Task: estimate the HSE06 on r2SCAN geometries result for an O atom (bonded to 2 In, 1 Ga and 1 Zn; 3.16 Å from the defect) (the lower in coupling of 2 such) at an O vacancy holding one H (charge -1; as H on metal; the missing O was bonded to 1 Ga and 3 Zn; nearest metals Zn at 1.8 Å, Zn at 1.9 Å, Zn at 2.0 Å, Ga at 3.0 Å and In at 3.3 Å) in InGaZnO₄ in the amorphous state (remark: such values missed their lab check; a learned potential made the glass; it may ionize in a larger cell; metals trap two of the electrons, and in HSE06 such forms are almost never as stable as charge +1).
Answer: ¹⁷O NMR quadrupolar coupling parameter C_Q -2.99 MHz